With MACE-MPA-0 (machine-learned potential), we obtain for Ni$_{3}$Hf$_{2}$Si$_{4}$ in Cmce (+1% (001) biaxial strain) a strain energy per atom of 2.654 meV atom⁻¹ and an average in-plane stress (σ$_{xx}$ + σ$_{yy}$)/2 (tensile > 0) of 3.089 GPa.